formula & space group & theory & remark & mixing energy relative to Ba$_2$HfZrO$_6$ and Sr$_2$HfZrO$_6$ in the Fm$\bar{3}$m structure [meV/atom] \\
\hline
cubic ZrHfSrBaO$_6$ & #216 & PBEsol & doubtful: the cell and its end members may not have kept one structure & 2.388 \\